Calculated properties

With optB88-vdW on rev-vdW-DF2 geometries, we obtain for an ordered monolayer of the thiol C18H38S (R-SH → RS* + ½ H2, R = octadecyl) on clean W(110) single-crystal surface (Γ = 3.54 molecules nm⁻², 1/cell) (remark: this kind of calculation missed its lab check; such changes were mostly too negative; noisy by about 0.05 eV) a Φ_coated − Φ_uncoated of -2.07 eV. With LAK on r2SCAN geometries, we obtain for the β polymorph of Ga2O3 (C2/m) with 6.3×10²⁰ vanadium atoms per cm³ in place of 1.67% of its gallium atoms (ordered array of neutral impurities, 6 nearest-neighbor O, pure host's r2SCAN lattice, spin-orbit coupling neglected) (remark: not checked against measurements) a calculated mean energy of the second-lowest majority-spin impurity band in the gap above the valence band edge of 2.23 eV, a calculated bottom of the second-lowest majority-spin impurity band in the gap above the valence band edge of 2.23 eV, a calculated top of the second-lowest in-gap impurity band (majority spin) vs. VBM of 2.24 eV, an occupation of the second-lowest majority-spin in-gap impurity band of 100 %, a V weight of the second-lowest majority-spin in-gap impurity band of 85 % and a neighbor-atom character around V of the second-lowest in-gap impurity band in the majority-spin channel of 10 %. With rev-vdW-DF2, we obtain for the reaction Al(N(CH3)2)3* → Al(N(CH3)2)2* + N(CH3)2* on Al-terminated θ-CuAl2(001) precovered with 2.2 Me-amd per nm² (1.83 nm² cell, Me-amd: N,N'-dimethylacetamidinate) (remark: the layer has a lower arrangement that the search missed; the layer rearranges into a higher form than its reference, and a lower one may exist) a transition-state Al–N bond length for the bond being broken of 3.13 Å, a magnitude of the imaginary frequency at the transition state in the rigid-slab approximation of 162 cm⁻¹, a net Bader charge of the adsorbate at the transition state of -1.46 e and a ΔE_ZPE‡ for the forward reaction of -0.04 eV. With rev-vdW-DF2, we obtain for CCHCHC adsorbed on Rh(211) precovered with 16.9 O per nm² (1.07 nm² cell) (remark: the surface itself rearranges; the layer rearranges into a higher form than its reference, and a lower one may exist; an adsorbed state may be short-lived; the layer has a lower arrangement that the search missed; may include a further rebuilding of the surface; the layer is metastable) a Bader charge on the adsorbate (net) of -0.41 e, an adsorbate-induced work function change of -0.22 eV and a highest harmonic vibrational frequency of the adsorbate of 3070 cm⁻¹. Calculations on a C atom (in C2H7OSn; bonded to 3 H and Sn; one of 2 alike) of the adsorbed product of the step O-SnMe3* + H2O → O-SnMe2(OH)* + CH4 (earlier: SnMe4 binds at O-H and loses Me as CH4) on a-InGaZnO4 (6.9 OH/nm²) (adsorbate coverage of 0.86 per nm²) with PBEsol ΔSCF on r2SCAN+rVV10 geometries (remark: not checked against measurements; one small patch, and a learned potential made the glass; the surface is metastable, as it has a lower form; the product may have lower forms) yield a core-level C 1s binding-energy shift (relative to C bonded to 3 H and Sn in gaseous SnMe4) of -0.28 eV. Calculations on the Sb–vacancy pair (V_Si–Sb_Si) in diamond cubic Si (ground-state configuration in each charge state) with DD-r2SCAN (remark: the spin is unsure) yield a lowest eigenvalue of the elastic dipole tensor in charge state 0 (positive for lattice expansion) of -16.3 eV, an intermediate principal elastic dipole component, charge 0 (sign convention: positive = expansive) of -0.3 eV and an elastic dipole tensor, max. principal value (q = 0, > 0 for expansion) of 3.8 eV. With r2SCAN+rVV10, we obtain for the reaction CH3* + H* → CH4(g) (recombinative desorption) at two bonded surface atoms (Ga-CH3 and N-H) on clean GaN(10-10) apart from one Mg atom occupying the nearest like top-layer site not bonded to the site (surface supercell of 1.32 nm²) a net charge of the reacting Ga atom from Bader analysis of the transition state of 1.65 e, a net charge of the reacting N atom from Bader analysis of the transition state of -1.62 e, a net charge of the reacting H atom from Bader analysis of the transition state of 0.35 e and a net charge of the reacting C atom from Bader analysis of the transition state of -0.46 e. Calculations on a B interstitial defect (B_i) in quartz (O2Si) (space group P3_221) (net magnetization 0 μB (q = -1), 1 μB (q = -2), metastable geometry for q = -2) with HSE06 hybrid DFT (remark: such values missed their lab check) yield a 0 K emission peak width (FWHM) for capture of a VBM hole by the -2 charge state of 0.60 eV.